Tl2AlF5 (space group Cmcm, orthorhombic) was studied in r2SCAN, where its electron density-of-states effective mass equals 0.76 m_0, its NC (300 K) equals 1.7e+19 per cm³, its energy difference between the first and second conduction bands equals 0.93 eV, its effective mass of a hole (m*h) equals 1.1 m_0, its hole density-of-states effective mass equals 1.4 m_0 and its effective density of states at the valence band edge at 300 K equals 4.1e+19 per cm³.
Within r2SCAN, MnAl2Se3S (space group P1, triclinic) is found to have an elastic tensor component C45 of 0.0 GPa, an elastic tensor component C46 of 0.1 GPa and an elastic tensor component C56 of 0.6 GPa.
CaCu4Si2 (space group I4/mcm, tetragonal) was studied in r2SCAN, where its smallest copper–copper separation d_min equals 2.36 angstrom, its distance between the nearest copper and silicon atoms equals 2.41 angstrom and its distance between the nearest calcium and copper atoms equals 2.96 angstrom.
Within r2SCAN, Sm7VO4Se8 (space group Pbam, orthorhombic) (remark: 4f levels left out; 4f moments left out) is found to have a hydrostatic pressure coefficient of the energy gap of -7.6 meV/GPa, a theoretical change in band gap per unit volumetric strain of 0.58 eV, a theoretical hydrostatic deformation potential of the lowest direct gap (dE/d ln V) of 0.57 eV, a d ln M/d ln V of 0.19 and a bulk modulus of elasticity of 77.1 GPa.
Within r2SCAN, ScHfCoRu (space group F-43m, cubic) is found to have a distance between the nearest hafnium and cobalt atoms of 2.76 angstrom, a distance between the nearest scandium and cobalt atoms of 2.76 angstrom and a distance between the nearest scandium and ruthenium atoms of 2.76 angstrom.
Sr5Ag2Ga (space group I4/mcm, tetragonal) was studied in r2SCAN, where its bulk resistivity times mean free path along the axis where the product is largest equals 36.6 ×10⁻¹⁶ Ω m² and its spin polarization P of the electric current equals 14 %.
Within r2SCAN, Ag2CuAuF6 (space group P-1, triclinic) is found to have a Pugh ratio (K/G) of 4.01, a vl of 3.23 km s⁻¹, a vt of 1.39 km s⁻¹, an average speed of sound of 1.58 km s⁻¹, a TD of 197 K and a κL,min of 0.59 W m-1 K-1.
NiCr3P6Te2O24 (space group P1, triclinic) was studied in r2SCAN+U, where its average volume per atom equals 12.5 Å^3/atom.